Computed values

Crystal	Space group	System	Theory	PBEsol energy relative to the mixture of competing phases [meV/atom]
TaTi4HgF4	R3m, No. 160	compare: mixture	PBEsol against the same mixture	69
Sn8AuPd	C222, No. 21	compare: mixture	PBEsol against the same mixture	-33